* OsGe2 (C2/m): optB86b-vdW lattice constant a 9.050 Å, lattice constant b 3.115 Å, lattice constant c 7.714 Å, cell angle β 119.19 degrees
* rock-salt CsH (Fm-3m): DFT (PBEsol) lattice constant a 6.247 Å [observed: a = 6.38 Å (NaCl type (B1))]